Compound	System	Functional	Remark	net growth per cycle (GPC) of Al at 200 °C [atoms/nm²]	net growth per cycle (GPC) of Rh at 200 °C [atoms/nm²]
RhAl thermal ALD with alternating RhCl₃ and Al(CH₃)₃ pulses, RhCl₃ first, on RhAl(110) with mixed Al–Rh termination	doses: 10 Pa for 2 s then 100 Pa for 10 s, with 5 s purges	a mean-field microkinetic model on r2SCAN+rVV10//rev-vdW-DF2 (worse than guessing on published processes)	this model missed its lab check; growth from the precursor alone may be false; saturation is unsure, as dense layers rebuild the surface; no growth of RhAl, with solid C favoured; that may be false, as this functional puts deposition too far uphill; not yet steady	0.082	0.082